Formula & Symmetry & Method & Remark & Mixing energy relative to MnB$_2$ and TiB$_2$ in the P6/mmm structure [meV per atom] \\
\hline
TiMn$_2$B$_6$ & #166 & r2SCAN+rVV10 & doubtful & 20.26 \\